Calculated properties

- Ca₅Cr₃O₁₂Cl (P6₃): r²SCAN+U VB effective density of states at 300 K 6.6e+20 cm^-3, energy offset ΔE to the next same-spin valence band 0.00 eV, splitting between the highest spin-up and highest spin-down valence states 0.03 eV
- Cs₃Pb₂CdCl₉ (P3̄m1): r²SCAN+rVV10 splitting of the top two valence bands 0.99 eV
- Ba₂ScO₃Br (P4/nmm): r2SCAN meta-GGA Ba 5p orbital occupancy per atom 6.0, Ba 5p-band center vs. VBM (occupied states) -10.77 eV, Sc 3d orbital occupancy per atom 1.3, Sc 3d-band center vs. VBM (occupied states) -1.76 eV, O 2p orbital occupancy per atom 5.2, O 2p-band center vs. VBM (occupied states) -1.29 eV
- rock salt EuO: r2SCAN meta-GGA saturation magnetization 2.53 T, P(EF) 84 %; vs lab value: saturation magnetisation = 2.36 T (cubic, 0 K)
- Hf₂CuAu (P4mm): r2SCAN meta-GGA atomic volume 18.0 A^3/atom
- C₉H₈N₄ (P2₁): r²SCAN+rVV10 hole effective mass along b 1.6 m0
- K3Cu3Ta2S8 (C2/c): r²SCAN+rVV10 mean atoms-in-molecules (AIM) basin volume for K 21.9 Å^3, mean atoms-in-molecules (AIM) basin volume for Cu 13.9 Å^3, mean atoms-in-molecules (AIM) basin volume for Ta 13.9 Å^3, mean atoms-in-molecules (AIM) basin volume for S 31.7 Å^3
- Mn₃FeN₃ (P6₃/mmc): r2SCAN meta-GGA atomic volume 11.6 A^3/atom
- CsNaSnO3 (Cmcm): r2SCAN meta-GGA m*h,∥c 0.82 m0, hole effective mass along the a axis 3.9 m0, hole effective mass along b 29 m0
- Sr2HCl2F (P-4m2): r2SCAN meta-GGA formation enthalpy -2.71 eV/atom
- Rb₂NaRhCl₆ (P3̄m1): r²SCAN+rVV10 electron effective mass in the ab plane 1.1 m0, effective electron mass in the c direction 16 m0
- HgAuF₅ (P1̄): r²SCAN+rVV10 formation enthalpy -1.39 eV/atom